DFT results

DFT (r2SCAN) predicts that CuPd₁₄W (P4/mmm, No. 123) has a permittivity at 633 nm (ε1) of -17 and a permittivity at 633 nm (ε2) of 25. r²SCAN+rVV10 predicts that 121Sb Mössbauer spectroscopy of BiSr₄SbO (I4mm, No. 107) has an isomer shift against InSb (Sb) of 1.67 mm/s, a quadrupole coupling (Sb) of 1.19 mm/s, a field gradient Vzz (Sb) of -2.71 ×10²¹ V/m² and a field gradient's asymmetry (Sb) of 0.00. DFT (r2SCAN) gives AlZnZr (P6₃/mmc, No. 194) an interband ε2 (0.5 eV) of 16, an interband ε2 (0.75 eV) of 18, an interband ε2 (1 eV) of 21, an interband ε2 (1.25 eV) of 21, an interband ε2 (1.5 eV) of 20 and an interband ε2 (2 eV) of 18. r²SCAN+U gives EuUO3 (Pnma) an electron density of states mass of 1.2 m_e, an effective density of conduction states at 300 K of 3.4e+19 per cm³, a distance to the next conduction band of its spin of 0.04 eV, a distance to the conduction bottom of the other spin of 1.06 eV, a hole density of states mass of 49 m_e and an effective density of valence states at 300 K of 8.5e+21 per cm³. r²SCAN+rVV10 predicts that C₁₂H₁₉NNiSi (P1̄, No. 2) has a nearest neighbours (H–C) of 1.08 Å, a nearest neighbours (N–C) of 1.18 Å, a nearest neighbours (C–C) of 1.41 Å, a nearest neighbours (Ni–C) of 1.72 Å and a nearest neighbours (Si–C) of 1.87 Å. DFT (r2SCAN) gives In₃TiZr₁₂ (P4/mmm, No. 123) a colour CIELAB (L*) of 80, a colour CIELAB (a*) of 1, a colour CIELAB (b*) of 3 and a colour CIELAB (C*) of 3. r²SCAN+rVV10 predicts that BaSr8As6 (R-3) has a shear modulus of 12.9 GPa, a Young's modulus of 33.4 GPa, a Poisson ratio of 0.29, a density of 4.31 g/cm³, a hydrostatic bulk modulus of 14.6 GPa and a universal anisotropy index of 16. DFT (r2SCAN) predicts that Cr₂AgRb₃O₈ (P3̄m1, No. 164) has an energy above hull of 0.0 meV/atom, a cohesive energy of 4.40 eV/atom and a density of 4.16 g/cm³. DFT (r2SCAN) predicts that BeMgNaF₅ (C2/c, No. 15) has an energy above hull of 0.0 meV/atom, a cohesive energy of 4.90 eV/atom and a density of 2.82 g/cm³. DFT (r2SCAN) predicts that Al₃AuPt₄La₂ (P4̄m2, No. 115) has a mean Bader basin volume (La) of 20.7 Å³, a mean Bader basin volume (Pt) of 27.3 Å³, a mean Bader basin volume (Au) of 22.9 Å³ and a mean Bader basin volume (Al) of 7.9 Å³. r²SCAN+rVV10 gives Bi₄Zn₂SrBa (I4mm, No. 107) a theoretical band gap of 0.00 eV. r²SCAN+rVV10 predicts that NbTaAg₆Te₈ (P4̄m2, No. 115) has a volume of 31.9 Å³/atom. r²SCAN+rVV10 gives VLaKS₄ (P1̄, No. 2) a hole mass (at 20° from [110]) of 3.0 m_e, a hole mass (at 21° from [1−10]) of 3.6 m_e and a hole mass (at 3° from the normal to the ab plane) of 15 m_e. DFT (r2SCAN) predicts that VCr₃Mg₂S₈ (R3̄m, No. 166) has a magnetisation of 0.48 T. DFT (r2SCAN) predicts that Y3Si (Pnma) has a shear modulus of 36.6 GPa, a Young's modulus of 90.7 GPa, a Poisson ratio of 0.24, a density of 4.36 g/cm³, a hydrostatic bulk modulus of 57.2 GPa and a universal anisotropy index of 0.26. DFT (r2SCAN) gives PtRb₂F₄ (P4/mmm, No. 123) a theoretical least direct gap with spin-orbit coupling of 2.54 eV.